formula	case	theory	remark	energy relative to AbBcA BcCaB stacking [meV per unit cell]	vertical distance between the nearest atomic planes of adjacent layers [angstrom]	potential step ΔV (upper minus lower vacuum) [mV]
a bilayer of α-In2Se3-type In2S3 (fourfold side down) with its upper layer shifted 5/12 of the cell's long diagonal from AbBcA AbBcA stacking	sites lettered from the bottom, anions in capitals, AbBcA BcCaB is at 1/3	r²SCAN+rVV10	not checked against measurements; rough, as the gap is nearly or fully closed; a layer's own planes slip at some shifts, so it may keep its form only by symmetry	10.35	3.045	-3163.7